Ca1 F1 N1 Sr1 (space group R3m, #160), missing F atom (v_F) / HSE06 hybrid DFT / (+1/0) charge transition level above the VBM 1.17 eV / (+1/0) charge transition level below the CBM 1.68 eV / (0/−1) charge transition level above the VBM 2.20 eV / (0/−1) charge transition level below the CBM 0.65 eV